Simulation summary

| Crystal | Symmetry | Case | Functional | Remark | Highest stable charge [e] | Lowest stable charge [e] |
|---|---|---|---|---|---|---|
| ordered Mg$_{0.75}$Cd$_{0.25}$Te | P-43m, No. 215 | I replacing Te (I$_{\mathrm{Te}}$), an ordered alloy | HSE06 | a further charge may be stable; this method missed its lab check | 1 | -1 |
| cubic SrTiO3 | Pm-3m | Ir on Sr's site | DD-RSH-CAM | a further charge may be stable | 5 | -1 |
| rhombohedral LaAlO$_3$ | - | F replacing O (F$_{\mathrm{O}}$) | r²SCAN with HSE06 band edges | a further charge may be stable; this method missed its lab check | 1 | 0.00 |
| BiSbTe$_3$ | P2/m, No. 10 | Mn replacing Bi (Mn$_{\mathrm{Bi}}$), an ordered alloy | r²SCAN+rVV10 with HSE06 band edges | a further charge may be stable; this method missed its lab check | 0.00 | -1 |